The reaction Si-N + H2 → Si-H + H-N of one molecule with one Si-N bond in amorphous hydrogenated silicon carbonitride (a-SiCN:H) containing 39 at.% hydrogen (Si36N22C28H54 model) (at one 1.77 Å bond picked as typical, with the attacked Si bonded to 1 N and 3 C, and the leaving N to 3 Si at angles of 113° and 119° to the bond, in the product) was studied in r²SCAN+rVV10 (remark: the glass is a bond-switching model), where its distance between the attacked Si and the leaving N equals 3.18 Å, its distance of the molecule's attacking hydrogen atom from the attacked silicon atom equals 1.47 Å, its distance d(H–H) between the molecule's attacking atom and the atom being transferred equals 1.92 Å and its N(leaving)–H(transferred) distance equals 1.02 Å.